DFT results

Compound; Space group; Theory; Computed smallest direct gap [eV]
C11H12FIN4O3; P1; revM11; 9.512